First-principles data

When delafossite ScCuO$_{2}$ (R$\bar{3}$m) is calculated with GGA-PBEsol (remark: without LO-TO splitting), the highest Γ-point phonon frequency is 693 1/cm.